Formula, Symmetry, measured, Method, G-modulus [GPa], Young's modulus [GPa], Poisson's coefficient ν, Density [g/cm^3], Hydrostatic bulk modulus [GPa], Universal anisotropy factor AU
NbGe2, Fddd, "NbGe2 (CrSi2 type, P6222): density = 8.2 g/cm³ (x-ray density)", r2SCAN meta-GGA, 98.5, 242, 0.23, 8.08, 141, 0.33
Mo1 Pt4, I4/m, -, r2SCAN meta-GGA, 116, 307, 0.32, 19.2, 286, 0.45
Ag1 Ca1 Pt4, F-43m, -, r2SCAN meta-GGA, 69.5, 183, 0.32, 14.4, 165, 0.25
Co4 Ga4 Sr3, I-43m, -, r2SCAN meta-GGA, 37.6, 94.4, 0.26, 5.90, 64.4, 0.02
La1 Pt3 Si1, P4mm, -, r2SCAN meta-GGA, 57.3, 153, 0.34, 13.3, 156, 0.13
Hf1 Mn3 Rh4, Im-3m, -, r2SCAN meta-GGA, 86.6, 225, 0.30, 10.6, 185, 0.13
Mg3 Ni1 Pt2 Y3, P-62m, -, r2SCAN meta-GGA, 23.8, 65.2, 0.37, 6.98, 84.7, 0.21
Na1 O3 Rb1 Ti1, C2/c, -, r2SCAN meta-GGA, 21.9, 59.3, 0.36, 3.80, 64.5, 15